Formula, Symmetry, System, Method, Remark, Surface energy [J m-2]
GaAu₂Sb(110) surface, I4̄2d, 11.2 Å film, HISS, doubtful: it includes the strain energy of another functional's geometry, 0.46
AuCu3-type In₃Yb(111) surface, -, 10.5 Å film, DFT-LDA, doubtful: it includes the strain energy of another functional's geometry, 0.85
Ru₂WNbTa₂(100) surface, Cmmm, 4.4 Å film, HISS, doubtful: it includes the strain energy of another functional's geometry, 2.92
Zr5Ti4Ir4, I4/m, "(101) surface, 7.9 Å film", PET-OMat-S (machine-learned potential), -, 1.61
InCuAgMg(110) surface, F4̄3m, 4.6 Å film, DFT (r2SCAN), -, 0.79
Cu₄Au₄Ge(001) surface, I4/mmm, 3.8 Å film, hybrid DFT (HSE06), doubtful: it includes the strain energy of another functional's geometry, 1.09
avogadrite (KBF4), Pnma, "(100) surface, 8.6 Å film", rev-vdW-DF2, doubtful: it includes the strain energy of another functional's geometry, 0.30
Nb₂Hf₃C₃N₂(001) surface, I4/mmm, 11.3 Å film, DFT (PBEsol), -, 2.25
BiAlCa₂O₆(010) surface, P2₁/c, 5.6 Å film, r2SCAN+D3(BJ)-ATM, -, 1.37
Ni₃PdCo(112̄0) surface, R3m, 3.8 Å film, MACE-MPA-0 (machine-learned potential), -, 2.03
Au₃YCa₂(010) surface, Cmmm, 7.6 Å film, DFT (PBEsol), -, 0.73
NiLaSi₂(112̄0) surface, R3̄m, 7.8 Å film, DFT-LDA, doubtful: it includes the strain energy of another functional's geometry, 1.46
Sc4Rh5In, P4/mmm, "(110) surface, 9.1 Å film", MACE-MPA-0 (machine-learned potential), -, 1.39
PdCoY₄(001) surface, C2/c, 5.1 Å film, DFT (r2SCAN), -, 0.98
SnTi₃C(100) surface, P4/mbm, 11.8 Å film, DFT (r2SCAN), -, 2.07
Cu₄Zr₃Sc(110) surface, P4/mmm, 6.8 Å film, hybrid DFT (HSE06), doubtful: it includes the strain energy of another functional's geometry, 1.60
Fe₅As(010) surface, Cmmm, 5.9 Å film, hybrid DFT (HSE06), doubtful: it includes the strain energy of another functional's geometry, 2.50
Cu₅Pd₄(110) surface, I4/mmm, 5.7 Å film, MACE-MPA-0 (machine-learned potential), -, 1.38
PdBaP(100) surface, I4₁md, 8.7 Å film, r2SCAN+SOC, -, 0.82
CuSrSF(100) surface, P4/nmm, 5.8 Å film, HISS, doubtful: it includes the strain energy of another functional's geometry, 0.76
AgCuIn2Se4, I-42m, "(100) surface, 8.9 Å film", DFT (r2SCAN), -, 0.82
Y3PdAl3Si2, P-62m, "(10-10) surface, 5.9 Å film", DFT (PBEsol), -, 1.44
Li₄OBr₂(100) surface, I4/mmm, 3.9 Å film, r2SCAN+D3(BJ)-ATM, -, 0.48
Ca5Pd4Ag, P4/mmm, "(110) surface, 9.9 Å film", hybrid DFT (HSE06), doubtful: it includes the strain energy of another functional's geometry, 0.68